formula  space group  method  remark  result
L10 VIr  -  r²SCAN-L  -  D(E) averaged from about 0.2 eV below to about 0.2 eV above EF 1.117 states/eV per atom; average Fermi velocity 4.289 10⁵ m/s
Ta5W  C2/m  hybrid DFT (HSE06)  -  D(E) averaged from about 0.2 eV below to about 0.2 eV above EF 0.874 states/eV per atom
Ba2SrNa  F-43m  AM05+SOC  -  D(E) averaged from about 0.2 eV below to about 0.2 eV above EF 1.507 states/eV per atom
Cu6MgAl  P-6m2  HISS  doubtful  D(E) averaged from about 0.2 eV below to about 0.2 eV above EF 0.251 states/eV per atom